r2SCAN gives substitutional gold on an zirconium site in a-Cu50Zr50 (mean over sites) (remark: a learned potential made the glass) a Bader charge of Au of -1.20 e, a Bader volume of Au of 23.6 Å³, a magnetic moment per Au atom of 0 μB and a shortest Au–X distance (X = any atom) of 2.70 Å. r2SCAN with HSE06 band edges predicts that a manganese interstitial (Mn(i)) in zinc blende ZnS (remark: a lower state may be missing) has a zero-phonon energy for hole capture at a centre of charge +1 of 2.12 eV, a reorganisation energy λ for hole capture by a centre of charge +1 of 0.95 eV, an average phonon energy for hole capture in charge state +1 of 25 meV, a lower bound to the Huang-Rhys S factor for hole capture at a centre in charge state +1 of 38.7, a classical nonradiative hole-trapping barrier (defect charge +1 before capture) of 0.35 eV and a spectral width of the emission at room temperature (h⁺ capture, initial q = +1) of 0.54 eV.